DFT results

Compound, Symmetry, System, Theory, Remark, Result
NTi, #225, "substitutional K on the Ti site, rich limits set by the pure elements or spontaneous vacancies, ignoring other compounds", r²SCAN, not checked against measurements, dissolution energy of K from bulk K (Ti-rich) 5.98 eV; dissolution energy of K from bulk K (N-rich) 3.77 eV
added Rh atom in a-GeO2, -, "charge 0, mean over cells' lowest sites", HSE06 on r2SCAN geometries, not checked against measurements; a learned potential made the glass, incorporation energy relative to an isolated Rh atom -2.57 eV
Ni2Al3, P-3m1, "Ru on Al's site, the lowest of the inequivalent sites, rich limits set by the pure elements or spontaneous vacancies, ignoring other compounds", optB86b-vdW on r2SCAN geometries, not checked against measurements, dissolution energy of Ru from bulk Ru (Ni-rich) 1.01 eV; dissolution energy of Ru from bulk Ru (Al-rich) 2.04 eV
Ni2Si, Pnma, Fe on Si's site, optB86b-vdW on r2SCAN geometries, not checked against measurements, solution energy of Fe relative to bulk Fe and bulk Si 1.69 eV
an extra Ir atom in amorphous Hf2Si2O5N2, -, "charge +3, Fermi level at mid-gap, mean over cells' lowest sites", DD-PBE0 on r2SCAN geometries, not checked against measurements; a learned potential made the glass, incorporation energy relative to an isolated Ir atom -2.22 eV
B2Ta, #191, substitutional Ti on the Ta site, RPBE on r2SCAN geometries, not checked against measurements, solution energy of Ti relative to bulk Ti and bulk Ta -1.55 eV
Ni3Si, Pm-3m, interstitial Al, PBEsol on r2SCAN geometries, "not checked against measurements; a lower, disordered structure isn't counted; it pushes an atom of Ni off its site", Al defect formation energy (reference: elemental bulk Al) 3.04 eV
"lanthanum interstitial in hydrogenated SiCN glass, 39 at.% hydrogen", -, "charge 0, mean over cells' lowest sites", r²SCAN, not checked against measurements; the glass is a bond-switching model, solution energy with respect to elemental bulk La -0.39 eV
CoSi2, #225, Nb interstitial, RPBE on r2SCAN geometries, not checked against measurements, Nb defect formation energy (reference: elemental bulk Nb) 0.12 eV
added gallium atom in amorphous SiO2 of low density, -, "charge 0, mean over cells' lowest sites", PBEsol on r2SCAN geometries, not checked against measurements; the glass is a bond-switching model, solution energy with respect to elemental bulk Ga 2.76 eV; incorporation energy relative to an isolated Ga atom -0.30 eV
one excess Zr atom in hydrogenated a-SiN at 20 at.% H, -, "charge +1, Fermi level at mid-gap, mean over cells' lowest sites", PBEsol on r2SCAN geometries, not checked against measurements; the glass is a bond-switching model; the guest binds to a flaw of the glass in some cells, solution energy with respect to elemental bulk Zr 0.22 eV; incorporation energy relative to an isolated Zr atom -6.57 eV
IrO2, #136, "substitutional Pt on the Ir site, rich limits set by the pure elements or spontaneous vacancies, ignoring other compounds", r²SCAN, not checked against measurements, dissolution energy of Pt from bulk Pt (Ir-rich) 1.11 eV; dissolution energy of Pt from bulk Pt (O-rich) -1.74 eV
AlNi, #221, "substitutional Cr on the Al site, rich limits set by the pure elements or spontaneous vacancies, ignoring other compounds", RPBE on r2SCAN geometries, not checked against measurements, dissolution energy of Cr from bulk Cr (Ni-rich) 0.34 eV; dissolution energy of Cr from bulk Cr (Al-rich) 1.38 eV
isolated Y atom dissolved in a-SiO2 (OH:Si = 1:6), -, "charge +1, Fermi level at mid-gap, mean over cells' lowest sites", PBEsol on r2SCAN geometries, not checked against measurements; the glass is a bond-switching model, solution energy with respect to elemental bulk Y -3.11 eV; incorporation energy relative to an isolated Y atom -7.72 eV
"isolated Mg atom dissolved in a-SiOC (9% C, no H)", -, "charge +2, Fermi level at mid-gap, mean over cells' lowest sites", PBEsol on r2SCAN geometries, not checked against measurements; the glass is a bond-switching model, solution energy with respect to elemental bulk Mg -0.07 eV; incorporation energy relative to an isolated Mg atom -1.79 eV
C2SiTi3, #194, substitutional Ag on the Si site, optB86b-vdW on r2SCAN geometries, not checked against measurements, solution energy of Ag relative to bulk Ag and bulk Si 1.62 eV
one excess Bi atom in hydrogenated a-SiN at 20 at.% H, -, "charge +2, Fermi level at mid-gap, mean over cells' lowest sites", r²SCAN, not checked against measurements; the glass is a bond-switching model; the guest binds to a flaw of the glass in some cells, solution energy with respect to elemental bulk Bi 3.83 eV; incorporation energy relative to an isolated Bi atom 1.55 eV
CMo2, #60, "fluorine trapped by the carbon vacancy, F next to 4 Mo and 2 C, including the vacancy's formation, F taken from HF with release of H2, removed C referred to the pure element", RPBE on rescaled r2SCAN geometries, not checked against measurements, solution energy E_sol excluding zero-point energy 4.05 eV; impurity solution energy after r2SCAN zero-point correction 4.03 eV
NTi2, #136, substitutional In on the Ti site, r²SCAN, not checked against measurements, solution energy of In relative to bulk In and bulk Ti 3.93 eV
SiTi, #62, "phosphorus trapped by the titanium vacancy, P next to 2 Si and 6 Ti, one Si atom moved from its own site to a site of Ti, including the vacancy's formation, P taken from PH3 with release of H2, removed Ti referred to the pure element", RPBE on rescaled r2SCAN geometries, not checked against measurements, solution energy E_sol excluding zero-point energy 3.42 eV; impurity solution energy after r2SCAN zero-point correction 3.25 eV
added Ni atom in a-TiSi2O6, -, "charge +1, Fermi level at mid-gap, mean over cells' lowest sites", PBEsol on r2SCAN geometries, not checked against measurements; a learned potential made the glass; the glass settled further in some cells, solution energy with respect to elemental bulk Ni 1.24 eV; incorporation energy relative to an isolated Ni atom -4.22 eV
Au, #225, Cu on a lattice site, r²SCAN, not checked against measurements, Cu defect formation energy (reference: elemental bulk Cu) 0.00 eV
AlNi3, #221, "phosphorus trapped by the aluminum vacancy, P next to 12 Ni, including the vacancy's formation, P taken from P2 gas, removed Al referred to the pure element", r2SCAN+rVV10 on rescaled r2SCAN geometries, "not checked against measurements; run without spin, though r2SCAN would give the crystal moments", solution energy E_sol excluding zero-point energy -0.67 eV; impurity solution energy after r2SCAN zero-point correction -0.67 eV
W, #223, "Sc on a lattice site, the lowest of the inequivalent sites", PBEsol on r2SCAN geometries, not checked against measurements, Sc defect formation energy (reference: elemental bulk Sc) 0.59 eV